AlSiTe3 [C2/m] ((001) plane strained biaxially by +0.5%) was studied in DFT-HSE06, where its theoretical direct gap E_g,dir equals 1.804 eV.
Al4P2AsSb [R3m] was studied in r2SCAN50, where its theoretical direct gap E_g,dir equals 3.644 eV.
Within DD-RSH-CAM, Ruddlesden-Popper Ba2SnO4 [I4/mmm] (+1% strain along the [001] axis, no transverse cell relaxation) is found to have a theoretical direct gap E_g,dir of 5.842 eV.
Within DFT-HSE06, YScO3 [Imma] (at 15 GPa) is found to have a theoretical direct gap E_g,dir of 5.529 eV.
In4Ga2P3As3 [P3m1] (at 1 GPa) was studied in rSCAN, where its theoretical direct gap E_g,dir equals 0.418 eV.
KAuC2 [P4/mmm] was studied in DFT-HSE06, where its theoretical direct gap E_g,dir equals 3.058 eV.
Within DD-RSH-CAM, ordered Mg0.25Hg0.25Zn0.5S [R3m] ((0001) plane strained biaxially by +2.4%) is found to have a theoretical direct gap E_g,dir of 2.436 eV.
Within DFT-HSE06, ordered SrS0.5Se0.5 [R-3m] is found to have a theoretical direct gap E_g,dir of 3.781 eV.
Within DFT-HSE06, MgAg2SnTe4 [P-42m] is found to have a theoretical direct gap E_g,dir of 0.537 eV.
Within WC, CaMgS2O8 [P-3m1] is found to have a theoretical direct gap E_g,dir of 5.857 eV.
α-Bi2SeO5 ((001) plane strained biaxially by +4.5%) was studied in HSE06+D3(BJ), where its theoretical direct gap E_g,dir equals 4.392 eV.
Within r2SCAN+D3(BJ)-ATM, LaCuO2 [P6_3/mmc] is found to have a theoretical direct gap E_g,dir of 2.760 eV.